First-principles data

amorphous In-Ga-Zn oxide (In:Ga:Zn = 2:3:1), Ga atom (bonded to 4 O; 3.59 Å from the defect) at an O vacancy with one H 2.9 Å away (charge -1; as H on metal; the missing O was bonded to 1 In and 2 Ga; the metals nearest to the vacant site are Ga at 1.4 Å, Ga at 1.6 Å, In at 2.2 Å, Ga at 2.8 Å and Ga at 3.5 Å)
functional: LAK on r²SCAN geometries
remark: such values missed their lab check; a learned potential made the glass; metals trap two of the electrons, and in HSE06 such forms are almost never as stable as charge +1
⁷¹Ga quadrupolar coupling constant C_Q: 20.3 MHz